r2SCAN+U predicts that Na2Ce(CO3)(PO4) in P2_1/m has an average Bader volume per Na atom of 9.2 Å3, an average Bader volume per Ce atom of 18.0 Å3, an average Bader volume per C atom of 3.5 Å3, an average Bader volume per P atom of 2.8 Å3 and an average Bader volume per O atom of 17.1 Å3.